* Si–O scission by H₃PO₄(aq) + H₃O⁺(aq) in the Si(OH)₃-OGe(OH)₃ cluster representing the oxide of SiGe, 3 explicit H2O added, c(etchant) = 1 mol/L, etchant parts already associated, a second alternative to the lowest path, associative: ωB97M-V/SMD//B3LYP-D4 (remark: this method missed its lab check) effective activation Gibbs energy at 25 °C (maximum rise above the lowest preceding minimum, reactants included) 64.8 kJ mol⁻¹